First-principles data

non-crystalline In-Zn oxide of metal composition In:Zn = 1:3, Zn atom (bonded to 4 O; 3.68 Å from the defect) at an O vacancy (charge +2; the missing O was bonded to 1 In and 2 Zn; nearest metals Zn at 2.2 Å, In at 2.2 Å, Zn at 2.2 Å, Zn at 2.5 Å and Zn at 2.8 Å)
functional: LAK on r²SCAN geometries
remark: such values missed their lab check; a learned potential made the glass
⁶⁷Zn quadrupole coupling C_Q (eQV_zz/h): 20.4 MHz

non-crystalline In-Zn oxide of metal composition In:Zn = 1:5, Zn atom (bonded to 4 O; 3.67 Å from the defect) at an O vacancy holding one H (charge +1; as H on metal; the missing O was bonded to 1 In and 3 Zn; nearest metals In at 2.0 Å, Zn at 2.1 Å, Zn at 2.3 Å, Zn at 3.1 Å and Zn at 3.2 Å)
functional: HSE06 on r²SCAN geometries
remark: such values missed their lab check; a learned potential made the glass
⁶⁷Zn quadrupole coupling C_Q (eQV_zz/h): 15.9 MHz

non-crystalline Ga-Zn oxide of metal composition Ga:Zn = 1:1, Zn atom (bonded to 4 O at 1.91 to 2.01 Å), no defects, quench #7
functional: LAK on r²SCAN geometries
remark: such values missed their lab check; a learned potential made the glass
⁶⁷Zn quadrupole coupling C_Q (eQV_zz/h): 19.2 MHz

amorphous indium gallium zinc oxide with an atomic ratio of In:Ga:Zn = 2:1:3, Zn atom (bonded to 4 O at 1.89 to 2.00 Å), no defects, quench #5
functional: r²SCAN with semicore states
remark: such values missed their lab check; a learned potential made the glass
⁶⁷Zn quadrupole coupling C_Q (eQV_zz/h): -20.0 MHz

non-crystalline In-Zn oxide of metal composition In:Zn = 2:1, Zn atom (bonded to 5 O at 1.92 to 2.27 Å), no defects, quench #4
functional: r²SCAN with semicore states
remark: such values missed their lab check; a learned potential made the glass
⁶⁷Zn quadrupole coupling C_Q (eQV_zz/h): -25.1 MHz

amorphous Ga-Zn oxide (Ga:Zn = 1:5), Zn atom (bonded to 4 O; 3.91 Å from the defect) at interstitial H (charge -1; as H on metal; nearest metals Zn at 1.6 Å, Zn at 1.7 Å, Zn at 2.4 Å, Zn at 2.4 Å and Zn at 3.0 Å)
functional: r²SCAN
remark: such values missed their lab check; a learned potential made the glass; usually not the lowest form at this charge
⁶⁷Zn quadrupole coupling C_Q (eQV_zz/h): 26.4 MHz
ηQ: 0.87

amorphous InGaZnO4, Zn atom (bonded to 5 O; 3.96 Å from the defect) at an O vacancy holding one H (charge -1; as H on metal; the missing O was bonded to 1 In and 2 Ga; nearest metals Ga at 1.7 Å, Ga at 1.8 Å, In at 2.4 Å, Zn at 2.8 Å and Zn at 3.2 Å)
functional: r²SCAN
remark: such values missed their lab check; a learned potential made the glass; metals trap two of the electrons, and in HSE06 such forms are almost never as stable as charge +1
⁶⁷Zn quadrupole coupling C_Q (eQV_zz/h): -19.7 MHz
ηQ: 0.64

non-crystalline Ga-Zn oxide of metal composition Ga:Zn = 1:2, Zn atom (bonded to 4 O; 3.94 Å from the defect) at an O vacancy (charge +2; the missing O was bonded to 1 Ga and 3 Zn; nearest metals Zn at 2.1 Å, Ga at 2.3 Å, Zn at 2.5 Å, Zn at 2.7 Å and Zn at 2.9 Å)
functional: r²SCAN
remark: such values missed their lab check; a learned potential made the glass; includes a lasting rearrangement of the glass
⁶⁷Zn quadrupole coupling C_Q (eQV_zz/h): 27.1 MHz
ηQ: 0.10

non-crystalline In-Zn oxide of metal composition In:Zn = 1:2, Zn atom (neighbours O at 1.88, 1.99 and 2.00 Å; H at 1.68 Å; nearest metal Zn at 2.80 Å; 1.68 Å from the defect) at an O vacancy with two H 4.3 Å away (charge 0; as two H on metals; the missing O was bonded to 4 In; the metals nearest to the vacant site are In at 2.2 Å, In at 2.7 Å, In at 2.7 Å, In at 2.9 Å and Zn at 3.0 Å)
functional: r²SCAN
remark: such values missed their lab check; a learned potential made the glass; includes a lasting rearrangement of the glass
⁶⁷Zn quadrupole coupling C_Q (eQV_zz/h): -11.0 MHz
ηQ: 0.84

non-crystalline Ga-Zn oxide of metal composition Ga:Zn = 2:1, Zn atom (bonded to 4 O; 3.29 Å from the defect) at interstitial H (charge -1; as H on metal; nearest metals Ga at 1.5 Å, Ga at 2.6 Å, Ga at 2.8 Å, Ga at 3.1 Å and Zn at 3.1 Å)
functional: r²SCAN
remark: such values missed their lab check; a learned potential made the glass; usually not the lowest form at this charge; includes a lasting rearrangement of the glass; the sign means little, as η is near 1
⁶⁷Zn quadrupole coupling C_Q (eQV_zz/h): 21.6 MHz
ηQ: 0.92

amorphous indium gallium zinc oxide with an atomic ratio of In:Ga:Zn = 1:3:6, Zn atom (bonded to 4 O; to 5 O without the defect; 2.27 Å from the defect) at an O vacancy (charge +2; the missing O was bonded to 1 In, 1 Ga and 2 Zn; nearest metals Ga at 2.2 Å, Zn at 2.2 Å, Zn at 2.3 Å, In at 2.5 Å and Zn at 2.9 Å)
functional: HSE06 on r²SCAN geometries
remark: such values missed their lab check; a learned potential made the glass
⁶⁷Zn quadrupole coupling C_Q (eQV_zz/h): 34.2 MHz

non-crystalline In-Zn oxide of metal composition In:Zn = 1:1, Zn atom (bonded to 4 O; 3.65 Å from the defect) at an O vacancy holding one H (charge -1; as H on metal; the missing O was bonded to 1 In and 2 Zn; nearest metals Zn at 1.7 Å, Zn at 1.9 Å, In at 2.1 Å, Zn at 3.3 Å and Zn at 3.5 Å)
functional: HSE06 on r²SCAN geometries
remark: such values missed their lab check; a learned potential made the glass; it may ionize in a larger cell; metals trap two of the electrons, and in HSE06 such forms are almost never as stable as charge +1
⁶⁷Zn quadrupole coupling C_Q (eQV_zz/h): 27.3 MHz